With HSE06 + spin-orbit coupling, we obtain for In0.1875Ga0.8125As0.375P0.625/GaAs on GaAs(001) an electron barrier from the first layer into the second of -0.165 eV, a hole barrier from the first layer into the second of -0.220 eV, a theoretical first layer's gap of 1.689 eV and a theoretical second layer's gap of 1.304 eV.
Calculations on the AlAs₁₋ₓPₓ (x = 0.6875)–InₓAl₁₋ₓP (x = 0.1875) heterointerface grown on AlAs₀.₃₁₂₅P₀.₆₈₇₅(001) with HSE06 + spin-orbit coupling yield an electron barrier from the first layer into the second of 0.057 eV, a hole barrier from the first layer into the second of 0.077 eV, a theoretical first layer's gap of 2.094 eV and a theoretical second layer's gap of 2.229 eV.
With HSE06 + spin-orbit coupling, we obtain for In0.125Al0.625Ga0.25N/In0.1875Al0.8125N on AlN(10−10) an electron barrier from the first layer into the second of -0.124 eV and a theoretical first layer's gap of 3.983 eV.
With HSE06 + spin-orbit coupling, we obtain for the InₓGa₁₋ₓP (x = 0.5625)–GaAs₁₋ₓPₓ (x = 0.5625) heterointerface grown on GaAs(001) an electron barrier from the first layer into the second of 0.145 eV, a hole barrier from the first layer into the second of -0.269 eV, a theoretical first layer's gap of 1.835 eV and a theoretical second layer's gap of 1.711 eV.
Calculations on the MgS₁₋ₓSeₓ (x = 0.125)–HgₓZn₁₋ₓS (x = 0.4375) heterointerface grown on GaAs(001) with HSE06 + spin-orbit coupling yield an electron barrier from the first layer into the second of -1.520 eV, a hole barrier from the first layer into the second of -1.000 eV, a theoretical first layer's gap of 4.234 eV and a theoretical second layer's gap of 1.714 eV.
Calculations on the β-Al₁.₂₅In₀.₂₅Ga₀.₅O₃–β-(AlₓGa₁₋ₓ)₂O₃ (x = 0.25) heterointerface grown on β-Ga₂O₃(010) with a dielectric-dependent hybrid + spin-orbit coupling yield an electron barrier from the first layer into the second of -0.278 eV, a theoretical first layer's gap of 5.919 eV and a theoretical second layer's gap of 5.440 eV.
Calculations on the InP–In₀.₇₅Ga₀.₂₅As₀.₈₁₂₅P₀.₁₈₇₅ heterointerface grown on InP(001) with HSE06 + spin-orbit coupling yield an electron barrier from the first layer into the second of -0.335 eV, a hole barrier from the first layer into the second of -0.419 eV, a theoretical first layer's gap of 1.384 eV and a theoretical second layer's gap of 0.630 eV.
Calculations on the AlₓGa₁₋ₓSb (x = 0.1875)–GaAs₁₋ₓSbₓ (x = 0.9375) heterointerface grown on GaSb(001) with HSE06 + spin-orbit coupling yield an electron barrier from the first layer into the second of -0.226 eV, a hole barrier from the first layer into the second of -0.074 eV, a theoretical first layer's gap of 0.800 eV and a theoretical second layer's gap of 0.500 eV.
Calculations on the GaAs–In₀.₂₅Al₀.₇₅As₀.₅P₀.₅ heterointerface grown on GaAs(001) with HSE06 + spin-orbit coupling yield an electron barrier from the first layer into the second of 0.104 eV, a hole barrier from the first layer into the second of 0.630 eV, a theoretical first layer's gap of 1.304 eV and a theoretical second layer's gap of 2.038 eV.
Calculations on the GaAs₁₋ₓSbₓ (x = 0.125)–GaAs₁₋ₓSbₓ (x = 0.25) heterointerface grown on GaAs(001) with HSE06 + spin-orbit coupling yield an electron barrier from the first layer into the second of 0.055 eV, a hole barrier from the first layer into the second of -0.170 eV, a theoretical first layer's gap of 1.057 eV and a theoretical second layer's gap of 0.941 eV.
Calculations on the LaAlₓSc₁₋ₓO₃ (x = 0.5)–KNbO₃ heterointerface grown on NaTa₀.₇₅Nb₀.₂₅O₃(001) with a dielectric-dependent hybrid + spin-orbit coupling (remark: this method failed a lab check: barrier for electrons) yield an electron barrier from the first layer into the second of -3.537 eV.
Calculations on In0.1875Al0.125Ga0.6875N/GaN on GaN(10−10) with HSE06 + spin-orbit coupling yield an electron barrier from the first layer into the second of 0.323 eV, a theoretical first layer's gap of 2.790 eV and a theoretical second layer's gap of 3.222 eV.
With a dielectric-dependent hybrid + spin-orbit coupling, we obtain for Sr0.5Pb0.5SnO3/SrZrO3 on SrZrO3(001) (remark: this method failed a lab check: barrier for electrons) an electron barrier from the first layer into the second of 1.879 eV.
Calculations on the InₓGa₁₋ₓAs (x = 0.25)–Al₀.₀₆₂₅Ga₀.₉₃₇₅As₀.₃₇₅Sb₀.₆₂₅ heterointerface grown on InP(001) with HSE06 + spin-orbit coupling yield an electron barrier from the first layer into the second of 0.493 eV, a hole barrier from the first layer into the second of -0.389 eV, a theoretical first layer's gap of 0.609 eV and a theoretical second layer's gap of 0.713 eV.
With HSE06 + spin-orbit coupling, we obtain for Zn0.6875Mg0.3125Se0.125Te0.875/Hg0.125Cd0.875S0.75Se0.25 on Cd0.75Mg0.25Se(110) an electron barrier from the first layer into the second of -1.488 eV, a hole barrier from the first layer into the second of 0.790 eV, a theoretical first layer's gap of 2.138 eV and a theoretical second layer's gap of 1.439 eV.
With HSE06 + spin-orbit coupling, we obtain for the ZnS₁₋ₓTeₓ (x = 0.8125)–ZnₓCd₁₋ₓTe (x = 0.5625) heterointerface grown on GaSb(001) an electron barrier from the first layer into the second of -0.056 eV, a hole barrier from the first layer into the second of -0.122 eV, a theoretical first layer's gap of 1.760 eV and a theoretical second layer's gap of 1.581 eV.